First-principles data

At the DFT-r2SCAN level, LiFe4HfN5 in Cm shows a maximum on-site magnetic moment of 3.21 μ_B and a spontaneous magnetization of 0.00 T.
According to DFT-r2SCAN, Pt2PaGd in P21/m, No. 11 has a density ρ of 14.34 g/cm³, an energy relative to the most stable decomposition products of -16 meV atom⁻¹, a cohesion energy of 6.59 eV/atom and a DOS(EF) of 0.90 per eV per atom.
At the DFT-r2SCAN level, Mn2AcGe2 in I4/mmm, No. 139 shows an energy released on N2 uptake of 1.52 eV per molecule and a gravimetric N2 uptake in the first step of 3.9 %.
According to r²SCAN+rVV10, Na6MgSe3S in P63mc has a volume per atom of 24.0 Å^3/atom.
At the HSEsol level, cubic perovskite caesium tin chloride shows a formation energy from the elements of -1.52 eV/atom.
According to DFT-r2SCAN, Ni5Ga4 in P-31m has a volume per atom of 11.8 Å^3/atom.
According to DFT-r2SCAN, cubic double perovskite OsMgBa2O6 has a total magnetic moment per atom of 0.20 μB per atom.
According to G0W0 from r²SCAN, caesium tetraiodoaluminate (CsAlI4) in I-4, No. 82 has a calculated difference between the direct and fundamental G0W0 band gaps without excitonic effects of 0.17 eV.
According to DFT-r2SCAN, RuMn3 in P4/mmm, No. 123 has a formation energy from the elements of -0.15 eV/atom.
According to DFT-PBE, Nb3ZrO6 in R-3, No. 148 has a shear elastic modulus of 61 GPa and a modulus of elasticity of 158 GPa.
At the r²SCAN+rVV10 level, Ac2TlRbTe4 in R-3m, No. 166 shows a volume per atom of 41.5 Å^3/atom.
According to r²SCAN+rVV10, Rb3NaSe2 in Ibam has a formation energy from the elements of -1.25 eV/atom.